Within LDA, Ga substituting for Zn in Ag2ZnI4 [Pmn21] (1 in 4) (remark: doubtful: it includes the strain energy of another functional's geometry) is found to have a substitution energy of 1.09 eV.
An antimony-for-niobium substitution (Sb_{Nb}) in Ta2NbMoSe8 [No. 187] (1 in 4) was studied in optB86b-vdW (remark: doubtful: it includes the strain energy of another functional's geometry), where its substitution energy equals 3.67 eV.
Pb substituting for In in CaYAgIn [F-43m] (1 in 8) was studied in LDA (remark: doubtful: it includes the strain energy of another functional's geometry), where its substitution energy equals -0.34 eV.
A vanadium-for-molybdenum substitution in Nb2Mo2O11 [No. 166] (1 in 4) was studied in optB88-vdW (remark: doubtful: it includes the strain energy of another functional's geometry), where its substitution energy equals 0.51 eV.
A lithium-for-copper substitution (Li_{Cu}) (site 1 of 2) in Cu3SbS4 [No. 31] (1 in 12) was studied in SevenNet-l3i5 (machine-learned potential), where its substitution energy equals -1.66 eV.
Within PBEsol, an oxygen-for-nitrogen substitution (O_{N}) (site 5 of 5) in HfZr3NbN5 [No. 8] (1 in 15) is found to have a substitution energy of -1.40 eV.
Within PBEsol, a bromine-for-sulfur substitution (Br_{S}) in Cu2ZnSiS2Te2 [No. 5] (1 in 8) is found to have a substitution energy of 1.38 eV.
An iron-for-rhodium substitution (Fe_{Rh}) (site 1 of 2) in NbRh [No. 51] (1 in 12) was studied in MACE-MPA-0 (machine-learned potential), where its substitution energy equals 1.05 eV.
A bromine-for-selenium substitution (Br_{Se}) (site 4 of 4) in MgCd2SSe2 [No. 8] (1 in 12) was studied in PBEsol (remark: doubtful), where its substitution energy equals 0.73 eV.
A sulfur-for-bromine substitution (S_{Br}) (next to 2 Th) in a sheet of SrThBr6 (1 in 24) was studied in HSE06, where its substitution energy equals 1.88 eV.
A tin-for-arsenic substitution (Sn_{As}) in ZrPt5As [No. 123] (1 in 4) was studied in HSE06, where its substitution energy equals -0.21 eV.
Within PBEsol, a lead-for-arsenic substitution (Pb_{As}) in Ca2AlGeAs [No. 2] (1 in 6) is found to have a substitution energy of 2.33 eV.